Relaxed structures from a DFT study of Ca on Ga's site at the threading screw (c-type) dislocation in GaN (P63mc)

They can include metastable forms and reference structures, such as a clean host or a free molecule. Learned potentials proposed many of the starting structures, and made any amorphous part.

The defect in the dipole's cell (CaGa335N336, charge -1), relaxed in r2SCAN:
672
Lattice="17.5781 -19.2567 2.5678 20.6375 19.2567 -2.5087 0 0 10.3674" pbc="T T T"
N 15.412 13.258 -1.375
N 16.981 10.515 -1.329
N 23.311 10.583 -1.305
N 24.895 13.346 -1.291
N 20.144 10.552 -1.238
N 18.555 13.307 -1.176
N 21.722 13.334 -1.155
N 23.29 16.103 -0.985
Ga 13.756 8.682 -0.908
Ga 26.522 8.752 -0.896
N 20.117 16.087 -0.935
Ga 15.361 11.422 -0.784
Ga 15.353 5.939 -0.656
Ga 24.917 6.021 -0.69
Ga 16.952 8.687 -0.677
Ga 23.326 8.747 -0.671
Ga 24.924 11.492 -0.734
Ga 20.141 8.716 -0.596
Ga 18.541 11.455 -0.609
Ga 21.729 11.481 -0.593
Ga 16.944 14.197 -0.552
Ga 18.553 5.954 -0.51
Ga 21.743 5.978 -0.518
Ga 23.319 14.232 -0.505
Ga 23.345 3.237 -0.365
Ga 20.126 14.218 -0.449
Ga 16.967 3.206 -0.33
Ga 20.162 3.217 -0.287
N 4.242 3.238 -0.244
Ga 18.518 16.958 -0.223
Ga 21.699 16.971 -0.216
Ga 27.462 1.033 -0.062
Ga 12.205 0.462 0.02
Ga 15.399 0.465 -0.01
Ga 18.591 0.466 -0.003
Ga 21.776 0.477 -0.002
N 32.816 3.25 0
N 7.492 3.225 0.064
N 9.265 0.388 0.237
Ga 2.622 2.289 0.238
Ga 23.408 -2.277 0.377
Ga 5.822 2.286 0.359
Ga 34.437 2.272 0.387
N 28.316 -3.191 0.512
Ga 13.835 -2.28 0.48
N 9.051 5.939 0.509
N 31.229 5.999 0.457
Ga 26.617 -2.295 0.647
Ga 31.242 2.268 0.632
N 29.59 3.268 0.599
N 10.621 8.687 0.705
N 29.663 8.766 0.722
Ga 24.989 -5.03 0.791
N 8.951 -3.133 0.776
N 10.741 3.206 0.812
Ga 32.859 5.033 0.836
N 7.432 -5.906 0.916
Ga 12.249 -5.014 0.906
Ga 10.64 -2.236 0.937
Ga 9.05 2.383 0.876
Ga 7.39 5.026 0.879
N 28.059 6.029 0.903
N 12.224 5.933 0.977
N 13.797 8.68 1.047
Ga 10.654 -7.756 1.135
Ga 26.57 -7.8 1.092
N 26.481 8.77 1.06
Ga 28.168 -5.03 1.204
N 31.448 -3.25 1.176
Ga 8.985 7.768 1.158
N 15.399 11.417 1.168
N 24.895 11.52 1.222
N 5.813 -3.151 1.317
Ga 29.693 5.049 1.281
N 15.377 5.91 1.301
N 24.859 6.045 1.26
N 16.969 8.675 1.277
N 23.292 8.763 1.281
N 18.553 11.464 1.345
Ga 9.066 -4.972 1.361
N 13.806 3.13 1.438
N 26.4 3.395 1.358
Ga 10.584 5.016 1.396
N 18.557 5.928 1.444
N 21.727 5.958 1.435
N 20.136 8.712 1.358
N 21.716 11.5 1.36
N 16.977 14.22 1.403
N 23.304 14.266 1.45
Ga 7.479 -7.753 1.492
Ga 29.745 -7.816 1.462
N 34.537 -3.187 1.541
Ga 12.166 7.774 1.544
Ga 28.119 7.845 1.529
N 20.132 14.245 1.505
N 16.98 3.159 1.627
N 23.321 3.192 1.588
Ga 31.364 -5.101 1.707
Ga 29.837 -2.41 1.709
N 7.163 -0.362 1.667
N 28.465 0.158 1.682
Ga 28.031 2.291 1.748
N 20.158 3.176 1.668
Ga 13.762 10.519 1.66
Ga 26.522 10.594 1.711
N 18.541 16.996 1.731
N 21.706 17.009 1.739
Ga 5.876 -5.019 1.784
N 4.16 -0.383 1.811
Ga 26.497 5.193 1.827
Ga 15.353 7.771 1.845
Ga 24.911 7.87 1.842
Ga 7.396 -2.244 1.89
N 1.018 -0.404 1.862
N 32.905 -0.404 1.897
N 36.066 -0.413 1.937
N 15.424 0.392 1.946
N 25.005 0.392 1.913
Ga 13.757 5.02 1.871
Ga 16.959 10.513 1.904
Ga 23.325 10.588 1.927
Ga 15.383 13.23 1.865
Ga 24.926 13.336 1.938
N 29.729 -0.467 2.022
N 12.258 0.289 1.976
N 18.602 0.413 1.953
N 21.791 0.418 1.953
Ga 18.552 7.784 1.999
Ga 21.739 7.813 1.997
Ga 20.141 10.551 1.993
Ga 12.234 2.217 2.055
Ga 16.959 5.035 2.096
Ga 23.346 5.071 2.064
Ga 18.543 13.287 2.056
Ga 21.728 13.316 2.076
Ga 4.245 -2.272 2.192
Ga 32.933 -2.311 2.183
Ga 24.96 2.331 2.22
N 2.612 2.354 2.194
Ga 20.155 5.048 2.155
Ga 23.315 16.068 2.243
N 15.389 -16.025 2.31
N 18.602 -16.023 2.257
N 17.026 -2.338 2.274
N 20.218 -2.331 2.254
N 23.421 -2.337 2.332
Ga 8.807 0.345 2.314
Ga 15.39 2.284 2.315
N 5.8 2.382 2.308
Ga 20.12 16.049 2.295
N 13.845 -2.358 2.432
Ga 18.576 2.296 2.389
Ga 21.765 2.306 2.377
N 34.432 2.335 2.351
N 16.995 -13.288 2.503
N 20.206 -13.288 2.515
N 18.618 -5.073 2.482
N 21.815 -5.072 2.533
N 13.788 -13.277 2.647
N 18.606 -10.551 2.607
N 17.013 -7.811 2.628
N 20.213 -7.812 2.618
N 15.425 -5.076 2.582
N 26.655 -2.4 2.614
Ga 2.593 0.465 2.596
Ga 5.713 0.477 2.59
N 31.217 2.387 2.622
N 23.421 -13.297 2.697
N 21.812 -10.554 2.688
N 15.403 -10.546 2.68
N 25.009 -5.077 2.744
Ga 17.019 -0.454 2.695
Ga 26.665 -0.456 2.705
Ga 20.202 -0.447 2.691
Ga 23.401 -0.436 2.708
Ga 34.478 0.435 2.709
Ga 31.388 0.504 2.692
Ga 37.645 0.454 2.677
Ga 17 -16.972 2.808
N 13.817 -7.806 2.791
N 23.412 -7.815 2.76
Ga 13.855 -0.458 2.752
N 8.963 2.271 2.833
N 7.419 5.056 2.833
N 32.836 5.076 2.794
N 25.014 -10.566 2.924
N 12.203 -10.52 2.901
N 12.239 -5.08 2.858
N 10.685 -2.414 2.897
N 26.602 -7.824 3.046
Ga 18.626 -3.202 2.973
Ga 21.812 -3.195 3.008
Ga 4.194 3.211 2.982
Ga 15.404 -14.226 3.123
Ga 18.597 -14.223 3.063
N 10.615 -7.751 3.092
Ga 15.453 -3.207 3.064
Ga 10.723 -0.529 3.107
N 9.031 7.757 3.116
Ga 21.786 -14.224 3.153
Ga 17.01 -11.472 3.236
Ga 20.196 -11.47 3.243
Ga 17.032 -5.96 3.202
Ga 20.212 -5.956 3.181
N 28.207 -5.106 3.16
Ga 25.001 -3.188 3.189
Ga 32.849 3.19 3.217
N 29.625 5.044 3.242
Ga 15.43 -8.718 3.339
Ga 18.612 -8.715 3.256
Ga 21.795 -8.715 3.326
Ga 23.391 -5.956 3.315
N 9.013 -4.976 3.322
Ga 7.374 3.176 3.277
Ga 13.823 -11.464 3.38
Ga 23.38 -11.476 3.408
N 29.791 -7.824 3.418
N 7.435 -7.73 3.45
Ga 13.858 -5.968 3.381
Ga 12.309 -3.233 3.363
N 10.628 4.965 3.358
Ga 24.972 -8.726 3.546
N 12.207 7.742 3.502
N 28.069 7.822 3.488
Ga 12.241 -8.694 3.564
Ga 26.555 -5.977 3.616
N 29.928 -2.584 3.602
N 13.795 10.515 3.615
Ga 10.649 -11.449 3.668
Ga 10.659 -5.92 3.724
N 31.433 -5.13 3.656
N 5.844 -4.965 3.743
N 27.938 2.242 3.705
Ga 8.978 5.917 3.733
Ga 31.278 5.948 3.678
N 26.487 10.588 3.667
Ga 28.17 -3.291 3.766
N 7.429 -2.162 3.849
Ga 29.63 3.189 3.794
N 13.8 4.98 3.828
N 26.457 5.101 3.778
N 15.382 7.755 3.8
N 24.889 7.837 3.796
N 15.382 13.289 3.815
Ga 9.067 -8.671 3.894
Ga 28.152 -8.73 3.882
Ga 10.574 8.687 3.932
N 16.971 10.527 3.856
N 20.139 10.557 3.947
N 23.309 10.584 3.881
N 24.893 13.346 3.894
Ga 9.082 -3.154 3.981
N 12.245 2.175 4
Ga 10.567 3.133 4.004
N 23.31 5.048 4.02
N 18.559 7.775 3.952
N 21.727 7.803 3.951
Ga 29.704 8.735 3.951
N 18.542 13.316 4.01
N 21.716 13.337 4.03
Ga 29.759 -5.993 4.055
Ga 7.479 -5.913 4.144
N 32.984 -2.278 4.132
N 4.25 -2.224 4.148
N 16.974 5.007 4.05
N 20.146 5.025 4.108
Ga 28.118 5.99 4.145
Ga 29.777 -0.757 4.175
N 24.868 2.275 4.178
Ga 12.158 5.923 4.204
N 23.285 16.105 4.2
N 15.39 2.244 4.269
N 18.567 2.262 4.344
N 21.733 2.272 4.331
Ga 13.754 8.688 4.276
Ga 26.523 8.746 4.287
N 20.105 16.093 4.251
Ga 15.35 11.443 4.399
Ga 31.425 -3.358 4.462
Ga 5.893 -3.164 4.542
N 2.636 0.504 4.549
N 5.844 0.537 4.522
Ga 26.496 3.272 4.491
Ga 15.351 5.942 4.528
Ga 24.915 6.016 4.503
Ga 16.947 8.695 4.507
Ga 23.325 8.747 4.515
Ga 24.924 11.491 4.451
N 16.986 -0.491 4.65
N 20.168 -0.486 4.645
N 37.661 0.493 4.633
Ga 20.138 8.72 4.588
Ga 18.535 11.462 4.576
Ga 21.726 11.483 4.592
Ga 16.927 14.214 4.632
N 13.783 -0.506 4.708
N 23.322 -0.488 4.662
N 26.407 -0.507 4.672
N 31.312 0.405 4.662
N 34.48 0.477 4.667
Ga 13.75 3.195 4.661
Ga 18.55 5.959 4.673
Ga 21.74 5.98 4.663
Ga 20.119 14.222 4.736
Ga 23.316 14.233 4.679
N 16.996 -16.916 4.766
Ga 34.52 -3.23 4.774
Ga 23.338 3.243 4.812
N 18.606 -3.229 4.929
Ga 7.504 -0.398 4.906
Ga 28.015 0.5 4.858
N 4.242 3.238 4.939
Ga 16.963 3.208 4.854
Ga 20.156 3.222 4.896
N 18.596 -14.175 5.017
N 15.399 -3.229 5.021
N 21.807 -3.23 4.965
Ga 4.25 -0.443 5.045
Ga 18.499 16.965 4.964
Ga 21.692 16.972 4.969
N 15.395 -14.181 5.079
N 21.795 -14.169 5.106
N 20.214 -5.969 5.136
N 25.006 -3.241 5.143
Ga 1.044 -0.455 5.093
Ga 32.879 -0.505 5.139
N 10.467 -0.402 5.089
Ga 24.899 0.512 5.128
N 17.001 -11.443 5.19
N 20.204 -11.442 5.196
N 18.609 -8.706 5.21
N 17.009 -5.967 5.156
Ga 36.071 -0.472 5.169
Ga 12.203 0.462 5.205
Ga 15.395 0.466 5.174
Ga 18.581 0.468 5.181
Ga 21.754 0.48 5.179
N 7.492 3.225 5.248
N 32.798 3.206 5.178
N 13.8 -11.441 5.336
N 15.404 -8.703 5.293
N 21.813 -8.713 5.281
N 13.8 -5.956 5.338
N 23.418 -5.978 5.271
N 12.172 -3.198 5.327
N 23.407 -11.457 5.363
N 9.264 0.389 5.421
Ga 2.622 2.289 5.422
Ga 15.399 -16.061 5.534
Ga 18.589 -16.051 5.484
N 12.2 -8.691 5.521
N 25.013 -8.732 5.502
Ga 17.016 -2.284 5.504
Ga 20.203 -2.28 5.482
Ga 5.822 2.286 5.543
N 10.605 -11.45 5.626
N 26.615 -5.981 5.574
Ga 23.387 -2.269 5.555
Ga 34.441 2.261 5.574
N 31.228 5.976 5.636
Ga 17 -13.305 5.732
Ga 20.186 -13.299 5.744
N 10.594 -5.921 5.683
Ga 18.615 -5.036 5.712
N 28.231 -3.205 5.702
Ga 13.832 -2.28 5.664
N 29.587 3.212 5.746
N 9.051 5.939 5.692
Ga 18.602 -10.548 5.837
N 28.199 -8.742 5.839
Ga 20.204 -7.792 5.848
Ga 15.431 -5.036 5.812
Ga 21.801 -5.034 5.761
Ga 26.554 -2.26 5.784
Ga 31.245 2.213 5.832
Ga 13.817 -13.305 5.874
Ga 23.372 -13.308 5.924
Ga 15.417 -10.548 5.91
Ga 21.789 -10.55 5.917
N 9.021 -8.678 5.851
Ga 17.018 -7.792 5.859
N 10.62 8.687 5.888
N 29.658 8.749 5.907
Ga 13.834 -7.787 6.022
Ga 23.389 -7.796 5.989
N 29.795 -5.971 6.011
Ga 24.979 -5.03 5.973
N 8.949 -3.133 5.96
N 10.741 3.207 5.996
Ga 32.857 5.009 6.02
Ga 12.234 -10.54 6.129
N 7.43 -5.908 6.101
Ga 12.248 -5.015 6.09
Ga 10.638 -2.237 6.122
Ga 9.05 2.383 6.06
Ga 7.39 5.026 6.063
N 28.071 5.986 6.097
Ga 24.976 -10.566 6.151
N 12.224 5.933 6.161
N 13.797 8.681 6.231
N 26.486 8.751 6.242
Ga 10.653 -7.759 6.32
Ga 26.565 -7.8 6.274
Ga 8.984 7.767 6.341
Ga 28.147 -5.023 6.387
N 31.387 -3.18 6.373
N 26.475 3.207 6.444
N 15.398 11.422 6.351
N 24.898 11.512 6.405
Ga 9.065 -4.973 6.545
N 5.811 -3.151 6.501
Ga 29.712 5.017 6.461
N 15.378 5.911 6.485
N 24.894 5.983 6.453
N 16.97 8.677 6.46
N 20.139 8.711 6.541
N 23.308 8.74 6.467
N 18.553 11.467 6.529
N 21.721 11.493 6.544
Ga 29.743 -7.803 6.644
N 13.807 3.131 6.622
Ga 10.584 5.016 6.58
N 18.559 5.928 6.628
N 21.733 5.954 6.618
N 16.972 14.231 6.585
N 23.305 14.263 6.633
Ga 7.479 -7.755 6.677
N 34.506 -3.164 6.732
Ga 12.166 7.775 6.728
Ga 28.117 7.817 6.715
N 20.132 14.245 6.689
Ga 29.732 -2.189 6.798
N 16.981 3.16 6.811
N 23.339 3.19 6.771
Ga 13.762 10.521 6.842
Ga 31.326 -5.041 6.903
N 7.161 -0.362 6.851
N 28.201 0.378 6.852
Ga 28.133 2.338 6.918
N 20.163 3.176 6.852
Ga 26.523 10.58 6.894
N 18.532 16.999 6.916
N 21.704 17.008 6.923
Ga 5.875 -5.019 6.968
N 1.007 -0.402 7.048
N 4.156 -0.383 6.995
Ga 26.529 5.07 6.961
Ga 15.354 7.772 7.028
Ga 24.93 7.831 7.024
Ga 15.378 13.24 7.041
Ga 7.395 -2.245 7.074
N 32.8 -0.36 7.112
N 36.036 -0.404 7.126
N 15.423 0.392 7.13
N 18.6 0.414 7.138
N 21.786 0.421 7.138
N 24.982 0.417 7.1
Ga 13.758 5.02 7.054
Ga 16.958 10.516 7.085
Ga 23.332 10.575 7.109
Ga 24.926 13.331 7.121
N 12.257 0.288 7.16
Ga 12.235 2.217 7.239
Ga 18.553 7.785 7.182
Ga 21.742 7.809 7.181
Ga 20.141 10.551 7.176
Ga 18.539 13.293 7.237
N 29.425 -0.297 7.315
Ga 16.96 5.035 7.28
Ga 20.157 5.048 7.339
Ga 23.346 5.064 7.253
Ga 21.729 13.313 7.259
N 18.601 -16.023 7.44
Ga 4.242 -2.272 7.376
N 20.215 -2.33 7.439
Ga 32.88 -2.278 7.376
Ga 24.965 2.324 7.425
N 2.61 2.354 7.378
Ga 23.314 16.066 7.426
N 15.387 -16.03 7.492
N 17.024 -2.338 7.459
N 23.414 -2.331 7.515
Ga 8.805 0.345 7.498
Ga 15.391 2.284 7.499
N 34.427 2.347 7.532
N 5.799 2.382 7.492
Ga 20.114 16.05 7.477
N 13.844 -2.359 7.616
Ga 18.578 2.296 7.573
Ga 21.771 2.308 7.559
N 16.993 -13.291 7.687
N 20.206 -13.288 7.698
N 18.617 -5.073 7.666
N 21.813 -5.069 7.716
N 26.629 -2.364 7.75
N 13.782 -13.291 7.831
N 18.604 -10.551 7.791
N 17.011 -7.813 7.812
N 20.212 -7.812 7.801
N 15.423 -5.078 7.766
Ga 26.611 -0.43 7.842
Ga 2.587 0.465 7.78
Ga 5.711 0.477 7.773
N 31.206 2.409 7.804
N 23.421 -13.298 7.881
N 15.399 -10.552 7.864
N 21.812 -10.554 7.872
N 23.411 -7.813 7.944
N 25.006 -5.065 7.93
Ga 13.855 -0.458 7.936
Ga 17.019 -0.454 7.879
Ga 20.2 -0.447 7.876
Ga 23.393 -0.433 7.881
Ga 34.421 0.446 7.891
Ga 37.628 0.456 7.862
Ga 17.001 -16.973 7.993
N 13.815 -7.81 7.975
N 12.237 -5.083 8.042
Ga 31.182 0.508 7.99
N 8.963 2.27 8.017
N 7.419 5.056 8.016
N 32.837 5.08 7.975
N 25.012 -10.567 8.107
N 12.199 -10.529 8.084
N 10.684 -2.416 8.082
Ga 18.597 -14.223 8.247
N 26.596 -7.827 8.23
Ga 15.452 -3.208 8.248
Ga 18.625 -3.202 8.157
Ga 21.811 -3.193 8.191
Ga 4.193 3.211 8.166
Ga 15.404 -14.23 8.308
Ga 21.785 -14.224 8.336
N 10.613 -7.758 8.277
N 28.186 -5.126 8.345
Ga 10.722 -0.53 8.29
N 9.03 7.756 8.299
Ga 17.009 -11.474 8.42
Ga 20.196 -11.47 8.427
Ga 18.612 -8.716 8.44
Ga 17.031 -5.962 8.385
Ga 20.211 -5.955 8.365
Ga 25.009 -3.172 8.365
Ga 32.841 3.189 8.406
N 29.64 5.079 8.419
Ga 15.428 -8.721 8.522
Ga 21.794 -8.714 8.51
Ga 23.39 -5.951 8.497
N 9.012 -4.98 8.506
Ga 12.308 -3.234 8.547
Ga 7.373 3.176 8.46
N 10.628 4.964 8.542
Ga 13.82 -11.473 8.564
Ga 23.379 -11.477 8.592
N 29.789 -7.824 8.6
N 7.434 -7.738 8.634
Ga 13.857 -5.97 8.565
Ga 12.239 -8.7 8.748
Ga 24.969 -8.729 8.729
N 29.892 -2.556 8.664
N 12.207 7.74 8.686
N 28.069 7.832 8.669
Ga 26.543 -5.982 8.802
N 31.426 -5.118 8.846
N 27.977 2.353 8.829
N 13.799 10.508 8.799
N 26.488 10.59 8.849
Ga 10.647 -11.463 8.85
Ga 10.658 -5.924 8.907
N 5.844 -4.968 8.926
Ga 28.196 -3.297 8.868
N 26.456 5.095 8.918
Ga 8.978 5.916 8.917
Ga 31.288 5.966 8.866
N 7.428 -2.164 9.033
Ga 29.641 3.248 9.016
N 13.801 4.979 9.012
N 15.384 7.751 8.984
N 24.893 7.837 8.975
Ga 9.065 -8.683 9.077
Ga 28.151 -8.73 9.063
N 18.563 7.77 9.135
N 21.73 7.799 9.134
Ga 10.574 8.684 9.116
Ga 29.706 8.74 9.133
Ga 29.756 -5.992 9.234
Ga 9.081 -3.156 9.164
N 12.246 2.175 9.184
Ga 10.567 3.132 9.188
N 16.976 5.005 9.234
N 23.314 5.043 9.207
Ga 7.478 -5.918 9.328
N 4.249 -2.226 9.332
N 32.955 -2.25 9.326
N 20.15 5.021 9.292
Ga 28.111 6.003 9.315
N 24.899 2.283 9.378
Ga 12.158 5.921 9.388
N 15.392 2.244 9.453
N 18.571 2.26 9.527
N 21.743 2.267 9.513
Ga 31.355 -3.311 9.584
Ga 5.892 -3.167 9.725
N 2.635 0.503 9.732
N 5.844 0.536 9.706
N 16.993 -0.491 9.834
N 20.185 -0.486 9.831
N 23.359 -0.494 9.84
N 26.569 -0.549 9.793
N 34.475 0.492 9.843
N 37.658 0.494 9.816
Ga 13.752 3.194 9.845
Ga 26.499 3.343 9.759
N 16.993 -16.914 9.949
Ca 29.387 -0.718 9.864
N 13.786 -0.506 9.892
N 31.281 0.543 9.94
Ga 34.498 -3.216 9.951
N 18.613 -3.227 10.113
N 21.823 -3.228 10.149
Ga 7.505 -0.399 10.089
N 18.597 -14.175 10.201
N 15.403 -3.228 10.204
Ga 4.249 -0.444 10.228
N 15.396 -14.18 10.263
N 21.795 -14.169 10.29
N 17.012 -5.966 10.339
N 20.218 -5.967 10.319
N 25.051 -3.226 10.335
Ga 1.041 -0.455 10.274
Ga 32.839 -0.452 10.294
Ga 36.06 -0.466 10.344
N 10.469 -0.401 10.272
Ga 24.939 0.467 10.318
N 17.003 -11.442 10.374
N 20.205 -11.441 10.38
N 18.611 -8.705 10.393
N 23.408 -11.456 10.547
N 13.801 -11.439 10.519
N 15.406 -8.702 10.476
N 21.815 -8.71 10.464
N 13.802 -5.954 10.521
N 23.426 -5.972 10.454
N 12.174 -3.197 10.51
Ga 15.395 -16.061 10.72
Ga 18.587 -16.051 10.668
N 12.203 -8.687 10.704
N 25.016 -8.729 10.686
Ga 17.021 -2.284 10.687
Ga 20.213 -2.281 10.666
N 10.611 -11.437 10.806
N 26.628 -5.974 10.763
Ga 17 -13.304 10.916
Ga 20.186 -13.299 10.927
N 10.595 -5.919 10.866
Ga 18.618 -5.035 10.896
Ga 21.806 -5.033 10.946
Ga 18.603 -10.547 11.021
N 9.023 -8.675 11.033
N 28.2 -8.745 11.021
Ga 17.02 -7.791 11.042
Ga 20.206 -7.79 11.031
Ga 15.433 -5.034 10.996
Ga 13.817 -13.303 11.057
Ga 23.372 -13.308 11.107
Ga 15.419 -10.547 11.094
Ga 21.79 -10.548 11.101
Ga 13.836 -7.784 11.205
Ga 23.392 -7.794 11.173
N 29.807 -5.987 11.193
Ga 24.977 -10.564 11.335
Ga 12.239 -10.533 11.312
